Calculated properties

- ZrPd4Au4 (space group I4/mmm), (301) surface: RPBE (remark: on (301), S next to Zr, H to Pd and Zr) RPBE energy barrier for H2S dissociation from the molecularly adsorbed state 0.07 eV, DFT-RPBE transition state energy for dissociative chemisorption of H2S -0.382 eV